DFT results

Within evGW0@r2SCAN, rhombohedral MgZn3S2Se2 [R3m] (-0.5% uniaxial strain along [0001]) is found to have a computed minimum direct band gap of 3.124 eV.

Within HSE06 hybrid DFT, monoclinic NaHS [P2_1/m] is found to have a computed minimum direct band gap of 4.344 eV.